| Crystal | System | Method | Remark | Result |
|---|---|---|---|---|
| wurtzite gallium(III) nitride | iron atom occupying a gallium lattice site (Fe_{Ga}), defect conc. 1E20/cm³, zero charge, 5 unpaired e⁻, directional avg. | PBEsol (partly with r2SCAN force constants) + T-matrix and Boltzmann transport | the same calculation in r2SCAN missed its lab check; leaves out scattering by the defect's spin or reorientation | lattice thermal conductivity at 300 K with defect scattering from the mass difference only 208 W m-1 K-1; lattice thermal conductivity at 300 K with defect scattering from force-constant changes only 195 W m-1 K-1 |
| substitutional F at the O site in low-density amorphous InGaZnO4 (ρ = 5.24 g/cm³) | O site, originally CN = 4 with r(O–Ga) = 1.86, 1.90 Å and r(O–Zn) = 2.03, 2.27 Å, E_C − E_F = 0, w.r.t. ½F2 and ½O2 | HISS | a learned potential made the glass; not checked against measurements; one site in one model | formation energy of the defect in the +1 charge state 0.15 eV |
| fragmentation of the adsorbed aluminum amidinate Al(Me-amd)(CH3)2 into adsorbed Al(Me-amd)(CH3) and adsorbed CH3 on RhAl(110) terminated by a plane of aluminum and rhodium atoms | Me-amd: N,N'-dimethylacetamidinate | RPBE//rev-vdW-DF2 | - | E_a,app (from the gas-phase reactant) 0.46 eV |
| cubic diamond (carbon) | boron interstitial (B_{i}), lowest formation energy configuration for each q | DD-r2SCAN | a doubtful state | (0/+1) thermodynamic transition level above the valence band edge 1.22 eV; pressure derivative of the (+1/0) level position above the valence-band maximum 3 meV/GPa; pressure coefficient of E_C − ε(+1/0) 2 meV/GPa |
| gaseous LaMe2⁻ | singlet, anion of: dimethyllanthanum | ωB97X-D3(BJ) | - | net Hirshfeld charge on the La atom -0.13 e; Hirshfeld charge q(CH3) of each methyl ligand -0.43 e |
| dimer-reconstructed Si0.5Ge0.5(100) bearing OH on Si and H on Ge in all dimers, in an alternating left-right pattern along the row | In atom (in C2H6In; bonded to 2 C, and to O and Ge of the surface) of reacted InMe3 (split into C2H6In (on Ge and O) and CH3 (on Si)), adsorbed at an areal density of 0.82/nm² | HSE06 ΔSCF on r2SCAN+rVV10 geometries | not checked against measurements; one random arrangement of the alloy; other products may be lower | indium 3d5/2 core-electron binding energy relative to that of In bonded to 3 C in an isolated In(CH₃)₃ molecule -1.65 eV |
| fluorinated bixbyite In2O3(111), with 3.4 F per nm² | reaction In* + 3 F* + 2 Zn(C2H5)2(g) → In vacancy + InF(C2H5)2(g) + 2 ZnF(C2H5)(g) at a top In atom (originally bonded to 3 O and 3 F), 1.78 nm² cell | HSE06-D3(BJ)//r2SCAN+rVV10 | r2SCAN+rVV10 missed its lab check on which materials etch | overall reaction energy, normalized per atom removed 4.95 eV |
| ferroelectric orthorhombic hafnium dioxide | complex of a fluorine atom occupying an oxygen lattice site and a hydrogen interstitial (F_{O}–H_{i}), lowest formation energy configuration for each q | hybrid DFT (HSE06) | not checked against measurements | change in defect formation energy at -1.5% volumetric strain under hydrostatic deformation, charge state 0 59 meV; change in defect formation energy at +1.5% volumetric strain under hydrostatic deformation, charge state 0 -59 meV; formation enthalpy change of the defect in charge state 0 with +2% equibiaxial strain in the (001) plane -56 meV; formation energy relative to the unstrained crystal at -1% strain under [100] uniaxial stress, defect charge 0 -10 meV; formation energy relative to the unstrained crystal at +1% strain under [100] uniaxial stress, defect charge 0 7 meV |